{"compound": "a-InGaZnO4 (cooling rate 3 K/ps)", "system": "O atom (of a hydroxyl; neighbours In at 2.11 Å (which has 6 O), In at 2.14 Å (6 O); H at 0.980 Å; 0.98 Å from the defect) at interstitial H (charge +1; as a hydroxyl; nearest metals In at 2.6 Å, Zn at 2.6 Å, In at 2.6 Å, Ga at 2.7 Å and Zn at 2.9 Å), 1 eV broadening, energy scale calibrated to ZnO's measured peak", "method": "LAK with a full core hole on r2SCAN geometries", "remark": "such values missed their lab check; a learned potential made the glass; includes a lasting rearrangement of the glass", "onset of the O K-edge absorption (where the cross-section reaches 0.25 Mb) [eV]": 533.24, "centroid of the O K-edge absorption (over 528 to 548 eV) [eV]": 539.18, "peak energy of the O K-edge absorption (1st of 3 peaks) [eV]": 535.8, "peak energy of the O K-edge absorption (2nd of 3 peaks) [eV]": 538.5, "peak energy of the O K-edge absorption (3rd of 3 peaks) [eV]": 546.5}